Computed values

Calculations on the aqueous cleavage of the Si-N bond of Si(SiH3)(NH2)2-NHSiH3 (a cluster model of silicon-rich nitride) by HF (associative attack at 1 molar etchant, with 3 more water molecules included explicitly) with ωB97M-V/SMD//B3LYP-D4 (remark: this method missed its lab check) yield an Eel(product complex) − Eel(separated reactants) of -143.1 kJ mol⁻¹.

With r2SCAN, we obtain for a N-site vacancy in wurtzite aluminum nitride (N↑ − N↓ equivalent to 0 μB at q = +1 and 1 μB at q = 0) a configuration coordinate displacement ΔQ for the +1/0 transition of 1.74 amu^½ Å and a ΔR_max between charge states +1 and 0 of 0.14 Å.